Crystal & System & Theory & Remark & Result \\
\hline
silicon (100) surface in the 2×1 reconstruction with one hydrogen atom bonded to each dimer atom & surface Si atom (bonded to 3 Si, and to O and Ru of the adsorbate; 1.2 Å below the adsorbate-free surface's top heavy atom) beside reacted RuO4 (split into O2Ru (on Si) and 2 × O (on Si)), at a coverage of 0.85/nm² & r2SCAN+rVV10 & other products may be lower & minimum bond distance r_min(Si–Si) 2.34 angstrom; Si-Si bond length (max) 2.43 angstrom; surface–adsorbate Si–O bond length 1.73 angstrom; surface–adsorbate Si–Ru bond length 2.45 angstrom \\
Si0.5Ge0.5(100)(2×1) surface with one hydrogen atom bonded to each end of every dimer & surface Si atom (bonded to 2 Si and Ge, and to O of the adsorbate; 1.3 Å below the adsorbate-free surface's top heavy atom) beside reacted RuO4 (split into O3Ru (on Ge and Si) and O (on Si)), at a coverage of 0.82/nm² & r2SCAN+rVV10 & one random arrangement of the alloy; other products may be lower & minimum bond distance r_min(Si–Si) 2.33 angstrom; Si-Si bond length (max) 2.41 angstrom; internuclear distance of the silicon-germanium bond 2.38 angstrom; surface–adsorbate Si–O bond length 1.66 angstrom \\
clean C54-TiSi2(001) & surface Si atom (bonded to 2 Si and 4 Ti, and to Si of the adsorbate; 0.1 Å below the adsorbate-free surface's top heavy atom; one of 2 alike) beside intact adsorbed SiH2Cl2, at a coverage of 0.64/nm² & r2SCAN+rVV10 & the thin slab distorts; the surface is metastable, as it has a lower form; at best metastable, as a reacted form is lower & minimum bond distance r_min(Si–Si) 2.45 angstrom; Si-Si bond length (max) 2.61 angstrom; shortest Si-Ti bond distance 2.56 angstrom; d_max(Si–Ti) 2.79 angstrom; bond distance r(Si–Si) to the adsorbate 2.58 angstrom \\